DFT results

O-vacancy defect near the interface of an amorphous Al2O3 film on amorphous In3GaZn2O8, z = 3.3 Å into a-Al2O3 (z = 0 at interface 1), bonding neighbors: 4 Al by TASK (remark: one site in one model; shallow levels aren't counted; a lower structure may be missing) => thermodynamically stable charge state for all Fermi levels in the gap of amorphous In3GaZn2O8 2 e
defect complex V_In + 2 H near the heterointerface of an amorphous HfO2 film on amorphous In3GaZn2O8, at a depth of 3.2 Å in amorphous In3GaZn2O8 from interface 1 by r2SCAN meta-GGA (remark: one site in one model; shallow levels aren't counted) => thermodynamically stable charge state for all Fermi levels in the gap of amorphous In3GaZn2O8 -1 e